formula, symmetry, case, theory, remark, result
gaseous (ethyldimethylamine)trihydridoaluminium (AlH3(NEtMe2)), -, "Al atom (bonded to 3 H and N), isolated molecular species", r²SCAN+rVV10, -, bond length d(Al-H) 1.60 Å; bond length d(Al-N) 2.05 Å
gaseous GaC4Cl2H10N in the saturated vapor over solid Ga2(NHtBu)2Cl4, -, "molecular solid, P21/c, 2 f.u. per primitive cell", PBE0-D4//rev-vdW-DF2, "the same calculation in rev-vdW-DF2 missed its lab check on differences between like compounds; melting and decomposition are ignored; this method overstates metal-organics' vapor pressures, on average over tenfold; a very soft mode may overstate the entropy and pressure", mole fraction at the temperature giving a vapor pressure of 1 Torr 3.8e-09
substitutional N at the O site in amorphous InGaZnO4, -, where the host O had one 1.83 Å bond to Ga and two bonds to Zn of 1.93 and 1.96 Å, r2SCAN meta-GGA, "a learned potential made the glass; not checked against measurements, and a related check on crystals missed; one site in one model; includes a lasting rearrangement of the glass", (+/-) charge transition level above the VBM 0.58 eV
wurtzite GaN with La on 33.3% of the cation sites, -, "stress-free, one quasi-random Ga32La16N48 cell, single domain", DFT (PBEsol), not checked against measurements, C11 160 GPa; C12 92 GPa; C13 100 GPa; C33 200 GPa; C44 32 GPa
monoclinic ordered Ga0.125Al0.875N, Cm, "Ta incorporated on the Al sublattice (TaAl), ordered-alloy cell, site 4b, N coordination number 4, mean interatomic distance to these N atoms 1.89 Å", r²SCAN with HSE06 band edges, -, most positive thermodynamically stable charge state 2 e
the gas-phase dissociation HNO → NO + H, -, -, ωB97M-V//ωB97X-D3(BJ), not checked against measurements, ΔE_diss(0 K) 1.98 eV
α-cristobalite SiO2(101) surface with a single-silanol density of 4.9 nm⁻², -, "reaction O-H* + SiH(NMe2)3 → O-SiH(NMe2)2* + HNMe2 (first ligand exchange), 1.63 nm² slab cell", HSE06-D3(BJ)//r²SCAN+rVV10, not checked against measurements, "adsorption energy before reaction (negative if bound) -1.00 eV; net reaction energy including product desorption, from separated reactants to separated products -1.25 eV; E(separated products, best site found) − E(separated reactants) -1.25 eV; reaction energy ΔE, separated reactants → adsorbed products (before desorption) -1.53 eV; desorption energy of the gaseous product 0.27 eV"
Pca2₁ ZrO2 with 6.25% Ti on the cation sites, -, "Zr30Ti2O64 SQS supercell, one configuration, matched to the polar phase's (001) plane at -3% biaxial strain, own lowest-energy orientation", DFT-LDA, not checked against measurements, energy relative to the polar orthorhombic Pca2_1 film -62.5 meV per formula unit
amorphous In-Ga oxide (In:Ga = 2:1), -, "O atom (bonded to 2 In and 2 Ga; 2.58 Å from the defect) at an O vacancy holding two H (charge +2; as one H on metal and a hydroxyl; the missing O was bonded to 3 In and 1 Ga; nearest metals In at 2.1 Å, Ga at 2.1 Å, In at 2.4 Å, In at 2.6 Å and In at 3.3 Å)", r2SCAN meta-GGA, such values missed their lab check; a learned potential made the glass, nuclear quadrupole coupling constant C_Q of ¹⁷O -3.23 MHz; η (EFG) 0.18
"loss of one H atom from adsorbed CH2CHCHC to the Mo(110) surface, leaving CHCHCHC* and H*", -, -, RPBE//rev-vdW-DF2, not checked against measurements, Δ_rE for separately adsorbed species -0.60 eV
gaseous Ge(O)H, -, name: hydridooxogermanium, ωB97M-V//ωB97X-D3(BJ), spin-contaminated, Ge 4p contribution to the orbital from which the electron is removed in vertical ionisation 38 %; Ge 4s contribution to the orbital from which the electron is removed in vertical ionisation 24 %; H 1s contribution to the orbital from which the electron is removed in vertical ionisation 21 %; O 2p contribution to the orbital from which the electron is removed in vertical ionisation 13 %; root-mean-square radius of the orbital emptied on vertical ionisation 1.6 Å
gaseous GeH(NMe2)2⁻, -, "singlet, anion of: bis(dimethylamido)hydridogermanium", ωB97X-D3(BJ), -, Hirshfeld atomic charge of Ge -0.05 e; charge from Hirshfeld population analysis on the lone H bound to the central Ge -0.15 e; Hirshfeld partial charge on each N(CH3)2 ligand -0.40 e
an isolated pair of neutral Ar and Cu atoms, -, lowest electronic state found, scalar-relativistic r²SCAN, -, highest occupied molecular orbital (HOMO) energy at r = 1.8 Å -3.95 eV; highest occupied molecular orbital (HOMO) energy at r = 2 Å -4.14 eV; highest occupied molecular orbital (HOMO) energy at r = 2.2 Å -4.35 eV; highest occupied molecular orbital (HOMO) energy at r = 2.4 Å -4.56 eV; highest occupied molecular orbital (HOMO) energy at r = 2.6 Å -4.74 eV; highest occupied molecular orbital (HOMO) energy at r = 2.8 Å -4.81 eV
TiAl, P4/mmm, "free-standing 0.85 nm diameter [100] nanowire, indices of the four-atom cell, 14 atoms per repeat, as Al7Ti7, 300 K, current along the wire", PBEsol on rescaled r²SCAN geometries, not checked against measurements; very sensitive to the Fermi level, Sharvin conductance at a Fermi-level offset of -0.2 eV 3.33 G₀; Sharvin conductance at a Fermi-level offset of -0.1 eV 1.93 G₀; Sharvin conductance at a Fermi-level offset of +0.1 eV 2.73 G₀; Sharvin conductance at a Fermi-level offset of +0.2 eV 2.96 G₀
CH2C(C)CC(CH)CH(ads) on Ru(10-15), -, -, r²SCAN+rVV10//rev-vdW-DF2, the same calculation in rev-vdW-DF2 missed its lab check, formation energy relative to CH4(g) and H2(g) 7.91 eV
aqueous [Ce(H2PO4)(OH)(H2O)6]²⁺, -, "dodecahedral, singlet, ligand bound by 1 phosphoryl O, protonated at phosphoryl O ×2; ligand, in any protonation state: phosphate", B3LYP-D4/C-PCM with no outer waters, -, bond distance d(O–H) for the H with the most positive atomic charge 0.973 Å; vibrational ZPE 515.4 kJ/mol; coordination number of cerium 8